Calculated properties

Q: What does r²SCAN give for Cu8 Ni4 Y1 (I4/mmm, no. 139)?
A: The ⟨q<sub>Bader</sub>⟩(Y) is 1.79 e, the ⟨q<sub>Bader</sub>⟩(Ni) is -0.26 e and the ⟨q<sub>Bader</sub>⟩(Cu) is -0.09 e.

Task: estimate the r²SCAN result for Mn1 N1 Ni2 Zn1 (P4/mmm, no. 123).
Answer: ⟨q<sub>Bader</sub>⟩(Mn) 0.90 e, ⟨q<sub>Bader</sub>⟩(Ni) 0.21 e, ⟨q<sub>Bader</sub>⟩(Zn) 0.06 e and ⟨q<sub>Bader</sub>⟩(N) -1.38 e